First-principles data

DFT (r2SCAN) run on Zn₂MgSeO₆ (space group C2/c, No. 15) finished: Zn quadrupolar coupling constant CQ (absolute value) = 9.37 MHz, position of the highest-frequency peak in the zinc NQR spectrum = 2.51 MHz, Se-site Vzz = -4.68 ×10²¹ V/m², EFG asymmetry parameter η at the Se site = 0.08
DFT (r2SCAN) run on LaNi4Rh (space group Cmmm) finished: modulus of rigidity (G) = 63.5 GPa, E-modulus = 167 GPa, Poisson's ratio = 0.32, density = 8.99 g/cm3, bulk modulus = 153 GPa, elastic anisotropy index Aᵁ = 0.23